Computed values

| Compound | System | Functional | Remark | Base-10 logarithm of the reaction probability per incident gas molecule at 300 °C, if not blocked by the layer |
|---|---|---|---|---|
| the reaction HCOOH* → HCOO* + H* on Rh(111) precovered with 6.0 Cl per nm² | 1.01 nm² cell | harmonic transition-state theory on r2SCAN+rVV10//rev-vdW-DF2 | the same calculation in rev-vdW-DF2 missed its lab check on clean surfaces' barriers; any barrier to entering the layer is left out; the slab's lower magnetic state isn't used | -0.3 |
| reaction Al(CH3)3* → Al(CH3)2* + CH3* on Al-terminated θ-CuAl2(001) precovered with 2.2 hfac per nm² | 1.83 nm² cell, hfac: hexafluoroacetylacetonate | harmonic transition-state theory on optB88-vdW//rev-vdW-DF2 | the same calculation in rev-vdW-DF2 missed its lab check on clean surfaces' barriers; the surface itself rearranges; counts from the reactant's rearranged layer; the search may have missed a lower arrangement of the layer; may be too fast, as any rise to the separated fragments isn't counted | -5.4 |